DFT results

Calculations on orthorhombic AlNbTiLu [Pmm2, #25] (at the lattice parameters of LuHfNbAl) with LAK yield an electronic density of states near the Fermi level (within about 0.2 eV) of 1.057 states/eV per atom and a ⟨v<sub>F</sub>⟩ of 2.357 10⁵ m/s.
Calculations on tetragonal VAl<sub>3</sub> (vanadium trialuminide) [I4/mmm, #139] (at the lattice parameters of TiAl<sub>3</sub>) with DFT (PBEsol) yield an electronic density of states near the Fermi level (within about 0.2 eV) of 0.242 states/eV per atom and a ⟨v<sub>F</sub>⟩ of 2.046 10⁵ m/s.
With DFT-LDA, we obtain for monoclinic Co<sub>3</sub>Rh<sub>2</sub>Ir [Cm, #8] an electronic density of states near the Fermi level (within about 0.2 eV) of 1.409 states/eV per atom, a near-E<sub>F</sub> spin polarization of 11.01 % and a largest local magnetic moment (spin contribution) of 1.527 μ_B.
With revPBE, we obtain for Fe2CoNi [Fm-3m] (at 12 GPa) an electronic density of states near the Fermi level (within about 0.2 eV) of 1.429 states/eV per atom, a ⟨v<sub>F</sub>⟩ of 2.027 10⁵ m/s, a near-E<sub>F</sub> spin polarization of -80.03 % and a largest local magnetic moment (spin contribution) of 2.671 μ_B.
With DFT (PBEsol), we obtain for LiTiO2 [R-3m] an electronic density of states near the Fermi level (within about 0.2 eV) of 0.517 states/eV per atom and a ⟨v<sub>F</sub>⟩ of 2.966 10⁵ m/s.
With DFT (PBEsol), we obtain for orthorhombic MoTiN<sub>2</sub> [Pmm2, #25] (remark: doubtful) an electronic density of states near the Fermi level (within about 0.2 eV) of 0.080 states/eV per atom.
Calculations on monoclinic NiPd<sub>3</sub>Co<sub>2</sub>Fe<sub>2</sub> [P2/m, #10] (+0.8% equibiaxial strain in (001)) with PW91 yield an electronic density of states near the Fermi level (within about 0.2 eV) of 0.916 states/eV per atom, a near-E<sub>F</sub> spin polarization of -69.98 %, a largest local magnetic moment (spin contribution) of 3.076 μ_B, an elastic strain energy of 1.880 meV/atom and an avg. in-plane stress (+ = tension) of 2.890 GPa.
Calculations on orthorhombic IrRu<sub>5</sub>MoW [Amm2, #38] (sheared by +1.2% between the [100] and [001] axes) with MS2 yield an electronic density of states near the Fermi level (within about 0.2 eV) of 0.784 states/eV per atom, an elastic strain energy of 1.249 meV/atom and a tangential stress of 2.396 GPa.
With DFT (PBE), we obtain for trigonal MoVTiN<sub>3</sub> [P3m1, #156] (at a pressure of 4 GPa) an electronic density of states near the Fermi level (within about 0.2 eV) of 0.497 states/eV per atom.
Calculations on trigonal WNb<sub>2</sub>CN<sub>2</sub> [P3m1, #156] (+0.8% strain applied along the [0001] axis) with revTPSS yield an electronic density of states near the Fermi level (within about 0.2 eV) of 0.161 states/eV per atom.
Calculations on trigonal MoVCl<sub>6</sub> [P-31m, #162] (at the lattice parameters of VMoBr<sub>6</sub>) with vdW-DF-cx yield an electronic density of states near the Fermi level (within about 0.2 eV) of 0.671 states/eV per atom, a near-E<sub>F</sub> spin polarization of 77.31 % and a largest local magnetic moment (spin contribution) of 1.820 μ_B.
Calculations on hexagonal ReWS<sub>2</sub>Te<sub>2</sub> [P-6m2, #187] with PBE+D3(BJ) yield an electronic density of states near the Fermi level (within about 0.2 eV) of 0.335 states/eV per atom.
With DFT (PBEsol), we obtain for tetragonal AgIn<sub>2</sub>Sr [P4/mmm, #123] (-1.5% strain applied along the [100] axis) an electronic density of states near the Fermi level (within about 0.2 eV) of 0.350 states/eV per atom, a ⟨v<sub>F</sub>⟩ of 7.131 10⁵ m/s and a uniaxial normal stress (compression negative) of -0.851 GPa.
With DFT (PBEsol), we obtain for hexagonal CuCoTi<sub>6</sub> [P-6m2, #187] an electronic density of states near the Fermi level (within about 0.2 eV) of 1.387 states/eV per atom and a largest local magnetic moment (spin contribution) of 0.003 μ_B.
With DFT (PBEsol), we obtain for orthorhombic CuCoSi<sub>2</sub> [Pmc2<sub>1</sub>, #26] (+2.25% equibiaxial strain in (001)) an electronic density of states near the Fermi level (within about 0.2 eV) of 0.328 states/eV per atom and an avg. in-plane stress (+ = tension) of 4.252 GPa.
With WC, we obtain for monoclinic TiTa<sub>5</sub>N<sub>3</sub> [Cm, #8] an electronic density of states near the Fermi level (within about 0.2 eV) of 0.312 states/eV per atom.
With r2SCAN meta-GGA, we obtain for VCo2Ge [Fm-3m] an electronic density of states near the Fermi level (within about 0.2 eV) of 0.689 states/eV per atom, a ⟨v<sub>F</sub>⟩ of 2.185 10⁵ m/s, a near-E<sub>F</sub> spin polarization of 99.98 % and a largest local magnetic moment (spin contribution) of 1.166 μ_B.
With DFT (PBEsol), we obtain for tetragonal Cu<sub>2</sub>AsF [P-4m2, #115] an electronic density of states near the Fermi level (within about 0.2 eV) of 0.281 states/eV per atom and a ⟨v<sub>F</sub>⟩ of 5.871 10⁵ m/s.
Calculations on cubic RhAl (rhodium aluminide) [Pm-3m, #221] (at the lattice parameters of RhIn) with PBEsol+SOC yield an electronic density of states near the Fermi level (within about 0.2 eV) of 0.465 states/eV per atom.
With AM05, we obtain for ThPd2Si2 [I4/mmm] (+0.8% biaxial strain in the (001) plane) an electronic density of states near the Fermi level (within about 0.2 eV) of 0.441 states/eV per atom, an elastic strain energy of 1.513 meV/atom and an avg. in-plane stress (+ = tension) of 1.628 GPa.
Calculations on Ge2Au2Te5 [P-3m1] with DFT (PBEsol) (remark: doubtful) yield an electronic density of states near the Fermi level (within about 0.2 eV) of 0.394 states/eV per atom.
Calculations on orthorhombic AuPd<sub>2</sub> [Immm, #71] with r2SCAN meta-GGA yield an electronic density of states near the Fermi level (within about 0.2 eV) of 1.215 states/eV per atom.
Calculations on B2 CoFe [Pm-3m] (-2% biaxial strain in the (001) plane) with DFT (PBE) yield an electronic density of states near the Fermi level (within about 0.2 eV) of 0.740 states/eV per atom, a ⟨v<sub>F</sub>⟩ of 3.748 10⁵ m/s, a near-E<sub>F</sub> spin polarization of -58.22 %, a largest local magnetic moment (spin contribution) of 2.752 μ_B, an elastic strain energy of 7.810 meV/atom and an avg. in-plane stress (+ = tension) of -4.992 GPa. Experimentally, unstrained CoFe (Pm-3m) has an ordered moment of 2.8 μB (for Fe, ordered alloy, approximate, neutron diffraction and magnetization).
Calculations on rhombohedral ZnLi [R-3m, #166] (at a pressure of 3 GPa) with DFT (PBE) yield an electronic density of states near the Fermi level (within about 0.2 eV) of 0.318 states/eV per atom and a ⟨v<sub>F</sub>⟩ of 9.874 10⁵ m/s.
With DFT-LDA, we obtain for anti-rutile dititanium nitride (-1.5% strain applied along the [100] axis) an electronic density of states near the Fermi level (within about 0.2 eV) of 0.469 states/eV per atom, an elastic strain energy of 1.823 meV/atom and a uniaxial normal stress (compression negative) of -3.183 GPa.
With r2SCAN meta-GGA, we obtain for trigonal Sn<sub>2</sub>CSi [P3m1, #156] an electronic density of states near the Fermi level (within about 0.2 eV) of 0.129 states/eV per atom.
With DFT (PBEsol), we obtain for orthorhombic Ni<sub>3</sub>Ru<sub>3</sub>Fe<sub>2</sub> [Pmmm, #47] (-2.4% strain applied along the [010] axis) an electronic density of states near the Fermi level (within about 0.2 eV) of 1.086 states/eV per atom, a near-E<sub>F</sub> spin polarization of 1.58 %, a largest local magnetic moment (spin contribution) of 2.354 μ_B, an elastic strain energy of 4.880 meV/atom and a uniaxial normal stress (compression negative) of -5.531 GPa.
With DFT (PBEsol), we obtain for monoclinic NiHf<sub>3</sub>Si<sub>4</sub> [Pm, #6] (ε<sub>biax</sub> = +2.25% in the (010) plane, all other strains zero) an electronic density of states near the Fermi level (within about 0.2 eV) of 0.494 states/eV per atom, an elastic strain energy of 14.22 meV/atom and an avg. in-plane stress (+ = tension) of 6.030 GPa.
With WC, we obtain for monoclinic TiW<sub>2</sub>ZrSi<sub>4</sub> [Pm, #6] (sheared by +1.5% between the [010] and [001] axes) an electronic density of states near the Fermi level (within about 0.2 eV) of 0.638 states/eV per atom.
Calculations on hexagonal NiMnGe [P6<sub>3</sub>/mmc, #194] (-2% equibiaxial strain in (0001)) with DFT (PBE) yield an electronic density of states near the Fermi level (within about 0.2 eV) of 0.651 states/eV per atom, a near-E<sub>F</sub> spin polarization of -9.44 %, a largest local magnetic moment (spin contribution) of 2.726 μ_B, an elastic strain energy of 10.60 meV/atom and an avg. in-plane stress (+ = tension) of -7.019 GPa.
With AM05, we obtain for orthorhombic CoPtGeSi [Pmc2<sub>1</sub>, #26] an electronic density of states near the Fermi level (within about 0.2 eV) of 0.257 states/eV per atom.
With DFT (PBEsol), we obtain for orthorhombic AlCuPtAs [Pmn2<sub>1</sub>, #31] an electronic density of states near the Fermi level (within about 0.2 eV) of 0.330 states/eV per atom.